Computed values

crystal, system, method, remark, result
gaseous PFCl2, name: dichlorofluorophosphine, binary-encounter-Bethe (BEB) theory on Hartree-Fock orbitals with an ωB97M-V threshold, this method missed its lab check, peak total electron-impact ionization cross section 9.47 Å²
gaseous BMe3(NH3), name: amminetrimethylboron, binary-encounter-Bethe (BEB) theory on G0W0 levels//ωB97X-D3(BJ), this method missed its lab check, peak total electron-impact ionization cross section 16.0 Å²
gaseous SnCl2(OtBu), name: (tert-butoxo)dichlorotin, binary-encounter-Bethe (BEB) theory on G0W0 levels//ωB97X-D3(BJ), this method missed its lab check, peak total electron-impact ionization cross section 23.8 Å²
gaseous GeH3(tBu), name: (tert-butyl)germane, binary-encounter-Bethe (BEB) theory on G0W0 levels//ωB97X-D3(BJ), this method missed its lab check, peak total electron-impact ionization cross section 16.6 Å²
gaseous TaOI, name: iodooxotantalum, binary-encounter-Bethe (BEB) theory on G0W0 levels//ωB97X-D3(BJ), not checked against measurements; a ground state's spin is unsure, peak total electron-impact ionization cross section 12.4 Å²; electron energy at the peak of the ionization cross section 62 eV
gaseous GaCl2I, name: dichloroiodogallium, binary-encounter-Bethe (BEB) theory on Hartree-Fock orbitals with an ωB97M-V threshold, this method missed its lab check, peak total electron-impact ionization cross section 13.3 Å²
gaseous In(NCO)2, name: bis(isocyanato)indium, binary-encounter-Bethe (BEB) theory on Hartree-Fock orbitals with an ωB97M-V threshold, this method missed its lab check, peak total electron-impact ionization cross section 11.5 Å²
gaseous W(CO)4(NH3), name: amminetetracarbonyltungsten, binary-encounter-Bethe (BEB) theory on G0W0 levels//ωB97X-D3(BJ), not checked against measurements, peak total electron-impact ionization cross section 22.9 Å²; electron energy at the peak of the ionization cross section 80 eV